Calculated properties

crystal, symmetry, system, theory, remark, result
"CH4 adsorbed on Si(100)-(2×1), with one F on each dimer atom", -, "coverage 0.85 per nm², intact", rev-vdW-DF2//r2SCAN+rVV10, not checked against measurements, "adsorption energy, defined as E(adsorbate/surface) − E(surface) − E(free adsorbate) -0.10 eV"
low-density amorphous structure of InGaZnO4 at 5.53 grams per cubic centimetre, -, "Zn atom (bonded to 4 O; to 5 O without the defect; 2.51 Å from the defect) at an O vacancy (charge 0; the missing O was bonded to 2 Ga and 3 Zn; nearest metals Zn at 1.7 Å, Ga at 1.7 Å, Ga at 2.3 Å, Zn at 2.4 Å and Zn at 2.5 Å)", LAK on r2SCAN geometries, such values missed their lab check; a learned potential made the glass, C_Q (e²qQ/h) of ⁶⁷Zn 15.6 MHz
NiSi2, -, "open step along [11-2] on the (111) surface, fluorite structure, unreconstructed, terrace ending in a whole Si-Ni-Si layer, one layer high, from the vicinal (132) surface with terraces 7.6 Å wide, third lowest-energy edge termination in PBEsol at midway chemical potentials, whose least coordinated atom is Ni with 4 neighbours, with 1 fewer Si atom per period than the crystal and its terraces would have, mean over the Si atoms with 6 neighbours within 2.80 Å", PBEsol, -, atomic shift from the bulk-truncated position perpendicular to the vicinal plane (positive toward the vacuum) -0.12 Å; mean signed deviation of bond lengths from their bulk values -1.6 %
"Cl-covered Mo(100) at a coverage of 15.2 Cl atoms/nm², starting from the clean surface", -, surface unit cell of 0.79 nm², r2SCAN+rVV10, "a rebuilt layer, which a real surface needn't reach; r2SCAN+rVV10's magnetism here may be an artefact", "mean Bader charge of lifted surface Mo bonded to 5 Cl from the added atoms, before modification -0.10 e; mean Bader charge on the modified surface, lifted Mo bonded to 5 added Cl 1.85 e"
clean (100) surface of TiN, -, "reaction Mo(PhEt)2 → C16H19Mo* + H* (by C-H scission, on the surface's metal atoms; Mo(PhEt)2 = bis(ethylbenzene)molybdenum) at a full inhibitor layer of butanal (bound by butanal → C4H7O* + ½ H2; 5.6 per nm²), less one molecule per cell,, 1.78 nm² surface unit cell", r2SCAN+rVV10, "not checked against measurements; from a constrained structure, not a true saddle", "ETS − E(separated reactants) 1.58 eV; activation barrier relative to the adsorbed state 2.51 eV; change in transition-state energy due to the inhibitor (inhibited − uninhibited, most favorable site on each) 1.65 eV"
cubic Ni3Si (trinickel silicide), Pm-3m, "O(i) migration, at 1 bar O2, assuming a dilute solution and no compound formation", r2SCAN+rVV10 + harmonic transition-state theory on rescaled r2SCAN geometries and vibrations, not checked against measurements, base-10 logarithm of the permeability in atoms per meter per second at 100 °C -7.5; base-10 logarithm of the permeability in atoms per meter per second at 400 °C 3.9; base-10 logarithm of the permeability in atoms per meter per second at 800 °C 9.2
EtI adsorbed on bare RuO2(110), -, "intact molecule, surface coverage 0.85 nm^-2", rev-vdW-DF2, -, shortest I(adsorbate)-Ru(surface) bond length 2.78 Å
pair of neutral I and Xe atoms in vacuum, -, "I → Xe (at rest), vs. E_lab, classical scattering on the repulsive part of V(r), lowest state found", scalar-relativistic r2SCAN, not checked against measurements, nuclear stopping cross-section Sn(E) at E = 197 eV 652 eV Å²; nuclear stopping cross-section Sn(E) at E = 590 eV 1190 eV Å²; nuclear stopping cross-section Sn(E) at E = 1967 eV 2160 eV Å²; nuclear stopping cross-section Sn(E) at E = 5900 eV 3400 eV Å²
gas-phase bond fission of GeH2(NH3) yielding GeH(NH3) + H, -, -, PBE0-D3(BJ)//ωB97X-D3(BJ), not checked against measurements, "bond strength (BDE, 0 K) 2.90 eV"
rutile TiO2 with 2 Er for Ti and 1 O vacancy in 12 formula units, -, "lowest arrangement found, stress-free, space group P1, the ideal rutile cell's axes a ≤ b", LDA, "the same calculation in r2SCAN+rVV10 missed its lab check; the rutile cell can't hold a distortion that may lower it; functionals disagree on whether it's polar; the cell is polar, so this may be a frozen ferroelectric's response; undoped rutile TiO2 comes out much too soft", frequency of the a-polarised soft phonon 270 1/cm; soft phonon frequency for polarization along b 38 1/cm; frequency of the soft mode polarized along c 53 1/cm; soft-mode fraction of the ionic dielectric constant along a 0.12; fraction of the b-axis ionic permittivity due to the soft mode 0.16; relative contribution of the soft mode to the lattice dielectric constant along c 0.17
amorphous SiO2 with 4.1 OH per nm², -, "band of the O-H stretch of hydrogen-bonded OH bonded to Si (the higher in wavenumber of 2 such; 2 modes per cell), 1.5 nm² cell", r2SCAN+rVV10, "such values missed their lab check in r2SCAN+rVV10; one small patch, and a learned potential made the glass; rough for a hydrogen-bonded group", anharmonicity-corrected wavenumber (Morse model) 3394 1/cm
reaction Ru(EtCp)(dmpd)* + O* → Ru(cyclo[C(CHCH3)CHCHCHCH])(dmpd)* + OH* on Ru(10-11), -, "dmpd: 2,4-dimethylpentadienyl", rev-vdW-DF2, "this method puts whole depositions too far uphill; close to its periodic image, so may depend on the cell's size", reaction energy with each species adsorbed separately -2.46 eV
Ti_5 cluster supported on a WSe2 monolayer, -, most stable structure that is 3D or stands on the surface, r2SCAN+rVV10, -, d_min(Ti-Ti) in the cluster 2.42 Å; shortest bond length to surface Se 2.42 Å; qB(cluster) 2.48 e; net Hirshfeld spin moment of the cluster 2.1 Bohr magnetons; energy to detach the cluster from the support with its shape held frozen (positive if bound) 4.62 eV
cubic CoAl (cobalt aluminide), Pm-3m, "freestanding 2.96 nm thick membrane with (100) surface orientation, made, 21 atomic planes thick, aluminum outermost on each side", PBEsol, -, relaxed interlayer distance between layers 1 and 2 from the top 1.312 Å; relaxed interlayer distance between layers 2 and 3 from the top 1.481 Å; relaxed interlayer distance between layers 3 and 4 from the top 1.429 Å
amorphous indium gallium zinc oxide with an atomic ratio of In:Ga:Zn = 1:2:1, -, "In atom (with a share of the trapped electrons; neighbours O at 2.10, 2.30, 2.37 and 2.59 Å; nearest metal In at 2.76 Å; 1.81 Å from the defect) at an O vacancy (charge 0; the missing O was bonded to 3 In; nearest metals In at 1.8 Å, In at 2.0 Å, In at 2.6 Å, Ga at 3.4 Å and Ga at 4.0 Å)", HSE06 ΔSCF on r2SCAN geometries, not checked against measurements; a learned potential made the glass; includes a lasting rearrangement of the glass, In 3d core-level binding energy shift relative to the In average in the defect-free film -0.57 eV
hexagonal Re (rhenium), P63/mmc, "γ-line for a rigid shift of 1/3[-12-10] on the (10-10) plane, 2% biaxial tensile strain in the plane", PBEsol on r2SCAN geometries, not checked against measurements, "unstable stacking-fault energy, relaxed only along the normal 1212 mJ/m²"
IrO(CH2CHCH2)(ads) → IrO(ads) + CH2CHCH2(ads) on Ir(111), -, -, rev-vdW-DF2, -, "length of the breaking Ir-C bond in the transition state 2.32 Å; abs(ν_imag) at the TS, rigid slab 115 1/cm; net QTAIM charge on the adsorbate in the transition state -0.10 e; ΔZPE‡ (forward) -0.02 eV"
gas-phase dissociative ionization e⁻ + i-C3F7CN → CF3CFCN⁺ + CF3 + 2 e⁻, -, parent molecule: heptafluoroisobutyronitrile, B2GP-PLYP-D3(BJ)//ωB97X-D3(BJ), this method's mean absolute error is over its lab check's limit, thermochemical reaction threshold ΔE(0 K) 13.56 eV
gaseous WHF5, -, name: pentafluorohydridotungsten, ωB97M-V//ωB97X-D3(BJ), -, "energy of the optimised, rearranged cation relative to the vertically ionised molecule -4.10 eV; ΔE_relax (anion, neutral geometry → anion geometry) -0.76 eV"
amorphous indium gallium zinc oxide with an atomic ratio of In:Ga:Zn = 2:3:1, -, "Ga atom (bonded to 4 O at 1.83 to 1.93 Å), quenched structure 1, no defects", LAK on r2SCAN geometries, such values missed their lab check; a learned potential made the glass, ⁷¹Ga C_Q 19.3 MHz
bare Rh(111) surface, -, "O atom (in O3Ru; bonded to Ru, and to Rh of the surface; one of 2 alike) of reacted RuO4 (split into O3Ru (on Rh) and O (on Rh)), 1.01 nm⁻² coverage", r2SCAN ΔSCF on r2SCAN+rVV10 geometries, not checked against measurements; other products may be lower, "O 1s core-level shift (CLS) from O bound to Ru in gas-phase RuO4 after conversion to the vacuum scale by adding the adsorbate-free surface's work function -4.59 eV; O 1s BE shift, initial-state part (adsorbate-free surface WF added, reference: O bonded to Ru in gas-phase RuO4) -1.12 eV; O 1s final-state shift (screening part only) vs. Ru-bonded O in RuO4(g), after adding the adsorbate-free surface work function -3.47 eV"
otherwise clean Si(001)-(2×1) surface, -, "reaction SiH2Cl* → SiH2* + Cl* (decomposition of an adsorbed fragment; the group's Cl moves to a surface Si atom that is three or more bonds from its site, and its Si atom bonds to a surface Si atom that is two bonds from its site) at the two atoms of one dimer (Ge-SiH2Cl and Ge-Cl), surface cell area 2.36 nm²", rev-vdW-DF2//r2SCAN+rVV10, not checked against measurements, reaction energy for forming the product at the most favourable site found -0.76 eV
free-standing (10-11) film of 6 cation layers cut from hexagonal (P-3m1) La2O3, -, "orientation given in the axes of a 3.9 × 3.9 × 6.1 Å cell, both faces clean", HSE06 on r2SCAN+rVV10 geometries, not checked against measurements; the k-mesh can miss a band edge, ionisation energy (mean of both faces) 2.81 eV; average electron affinity (EA) of the top and bottom surfaces 0.83 eV; calculated bandgap energy (counting any surface states) 1.98 eV
vaporization of solid CdCl2 to CdCl2(g), -, "layered structure, space group R-3m, 1 formula unit per primitive cell", r2SCAN+rVV10//rev-vdW-DF2, the same calculation in rev-vdW-DF2 missed its lab check on differences between like compounds, magnitude of the static lattice energy (vibrations neglected) 195.3 kJ/mol; enthalpy of sublimation at 298 K 191.8 kJ/mol